DFT results

RPA@PBEsol//r2SCAN+rVV10 predicts that SiH2Cl2 on trimethylsilylated α-cristobalite SiO2(101) (2.4 OSiMe3 and 2.4 OH per nm²) (coverage 0.61 per nm², intact) (remark: not checked against measurements; distant slab atoms move, so it may depend on the cell's size; one of several forms of this termination) has an E_slab+ads − E_slab − E_ads,free of -0.27 eV.
RPA@PBEsol//r2SCAN+rVV10 gives TiCl4 on chlorine-terminated monoclinic HfO2(-111) with terminal and bridging Cl densities of 2.3 and 6.9 per nm² (coverage 0.76 per nm², intact) (remark: not checked against measurements) an E_slab+ads − E_slab − E_ads,free of -0.34 eV.
optB88-vdW//rev-vdW-DF2 predicts that SiCl2F2 adspecies on the Si-terminated (011) surface of PtSi (cell axes b < a < c) (remark: the same calculation in rev-vdW-DF2 missed its lab check) has a chemisorption or physisorption energy (negative if bound) of -0.44 eV and a formation energy ΔE_f with respect to gaseous HF, SiH4, HCl and H2 of -4.72 eV.
r2SCAN+rVV10 in VASP gives CF2 adsorbed on Si(111)-(1×1)-Cl with monolayer Cl termination of the top Si atoms (coverage 0.87 per nm², intact) (remark: not checked against measurements; at best metastable, as a reacted form is lower in r2SCAN+rVV10) an E_slab+ads − E_slab − E_ads,free of -0.15 eV.
r2SCAN+rVV10 predicts that aniline adsorbed on Si0.5Ge0.5(100)-(2×1), with one Cl on each dimer atom (coverage 0.82 per nm², intact) (remark: not checked against measurements; one random arrangement of the alloy) has an E_slab+ads − E_slab − E_ads,free of -0.46 eV.
HSE06-D3//r2SCAN+rVV10 gives BCl3 adsorbed on Cl-terminated Ge(100)-(2×1) with one Cl per dimer atom (coverage 0.78 per nm², intact) (remark: not checked against measurements) an E_slab+ads − E_slab − E_ads,free of -0.29 eV.
rev-vdW-DF2 gives HF on O/Mo(110) at an O precoverage of 10.7 atoms/nm² (1.12 nm² cell) (remark: this method missed its lab check on clean surfaces; the layer has a lower arrangement that the search missed) a chemisorption or physisorption energy (negative if bound) of -0.41 eV and an adsorption energy relative to that on the clean surface (positive = destabilized) of -0.09 eV.
vdW-DF2 gives adsorbed CF3 on the NH-terminated TiN(111) surface, with NH groups occupying all of the next N positions (coverage 1.08 per nm², intact) (remark: not checked against measurements; an idealized termination; a bond of the surface opens) an E_slab+ads − E_slab − E_ads,free of -1.99 eV.
r2SCAN+rVV10 predicts that adsorption system of O3 on hydroxylated TiO2(001) (anatase), 4.7 terminal OH nm^-2 (coverage 0.78 per nm², intact) (remark: not checked against measurements; the real surface's reconstruction is left out) has an E_slab+ads − E_slab − E_ads,free of -0.41 eV.
r2SCAN+rVV10//rev-vdW-DF2 gives TiCpCl3 adsorbed on Si-terminated C54-TiSi2(111) (remark: the same calculation in rev-vdW-DF2 missed its lab check) a chemisorption or physisorption energy (negative if bound) of -0.59 eV and a formation energy taking Ti(s), CH4(g), HCl(g) and H2(g) as the reference states of 0.97 eV.
rev-vdW-DF2//r2SCAN+rVV10 gives O3 adsorbed on a β-Si3N4(0001) surface terminated with 6.0 NH2 nm⁻² and 6.0 NH nm⁻² (coverage 0.67 per nm², intact) (remark: not checked against measurements; the gap nearly closes, so it's sensitive to the cell and method; at best metastable, as a reacted form is lower in r2SCAN+rVV10) an E_slab+ads − E_slab − E_ads,free of -0.63 eV.
RPA@PBEsol//r2SCAN+rVV10 predicts that acetic acid adsorbed on Ru(0001), with a full layer of H in fcc hollows (coverage 0.99 per nm², intact) (remark: not checked against measurements) has an E_slab+ads − E_slab − E_ads,free of -0.25 eV.
r2SCAN+rVV10 predicts that H2O2 adsorbed on fluorinated α-Al2O3(0001), with 15.3 bridging F per nm² (coverage 0.73 per nm², intact) (remark: not checked against measurements) has an E_slab+ads − E_slab − E_ads,free of -0.23 eV.
rev-vdW-DF2 gives trimethyl(pyrrolidino)silane adsorbed on Co(0001), with a full layer of H in fcc hollows (coverage 1.19 per nm², intact) (remark: not checked against measurements) an E_slab+ads − E_slab − E_ads,free of -0.68 eV.
ωB97M-V//r2SCAN+rVV10 gives SiMe3(NHSiMe3) adsorbed on diamond(100)-(2×1), with one H on each dimer atom (coverage 0.99 per nm², intact) (remark: not checked against measurements) an E_slab+ads − E_slab − E_ads,free of -0.69 eV.
optB88-vdW//rev-vdW-DF2 predicts that Rh(CH2CHCH2)3 adsorbed on Rh(111) precovered with 10.2 O per nm² (1.57 nm² cell) (remark: the same calculation in rev-vdW-DF2 missed its lab check on clean surfaces) has a chemisorption or physisorption energy (negative if bound) of -1.46 eV.
RPBE//rev-vdW-DF2 predicts that adsorbed cyclo[C(CH2CH3)(SiH3)CHCHCHCH] on the Ru/Si-terminated CsCl-type RuSi(110) surface (remark: the same calculation in rev-vdW-DF2 missed its lab check) has a chemisorption or physisorption energy (negative if bound) of -0.60 eV and a ΔE_form with CH4, SiH4 and H2 gases as the energy reference of 7.72 eV.
r2SCAN+rVV10 predicts that MoCl5 on a distorted clean cubic TaN(100) surface (coverage 0.65 per nm², intact) (remark: this method missed its lab check; the thin slab distorts; the surface is metastable, as it has a lower form) has an E_slab+ads − E_slab − E_ads,free of -7.94 eV.
vdW-DF2 predicts that AlCl3 on Pt(111) precovered with 0.25 ML O in fcc sites, (2×2) cell (coverage 0.94 per nm², intact) (remark: not checked against measurements; counts from the monomer, though the vapour can be largely dimers) has an E_slab+ads − E_slab − E_ads,free of -1.56 eV.
RPBE-D3//r2SCAN+rVV10 predicts that BuNH2 adsorbed on hydroxylated monoclinic ZrO2(-111), with 4.5 bridging OH per nm² (coverage 0.75 per nm², intact) (remark: not checked against measurements; a bond of the surface opens) has an E_slab+ads − E_slab − E_ads,free of -1.52 eV.
ωB97M-V//r2SCAN+rVV10 gives MeCHO adsorbed on bare Cu2O(111) (coverage 0.81 per nm², intact) (remark: distant slab atoms move, so it may depend on the cell's size; the surface is metastable, as it has a lower form) an E_slab+ads − E_slab − E_ads,free of -1.29 eV.
HSE06-D3//r2SCAN+rVV10 predicts that MoO2Cl2 adsorbed on 4H-SiC(0001), with one H on each top Si atom (coverage 1.02 per nm², intact) (remark: not checked against measurements) has an E_slab+ads − E_slab − E_ads,free of -0.50 eV.
RPBE-D3//r2SCAN+rVV10 predicts that ClF3/wz-ZnO(10-10), hydroxylated (terminal OH: 3.0 nm⁻², bridging OH: 3.0 nm⁻², H2O: 3.0 nm⁻²) (coverage 0.75 per nm², intact) (remark: not checked against measurements; partly dissociated, with a bond stretched by over 18%; at best metastable, as a reacted form is lower in r2SCAN+rVV10; a bond of the surface opens) has an E_slab+ads − E_slab − E_ads,free of -0.92 eV.
r2SCAN+rVV10 gives Ru(EtCp)2 adsorbed on bare Ir(111) (coverage 0.98 per nm², intact) (remark: this method missed its lab check; partly dissociated, with a bond stretched by over 18%; at best metastable, as a reacted form is lower in r2SCAN+rVV10) an E_slab+ads − E_slab − E_ads,free of -1.41 eV.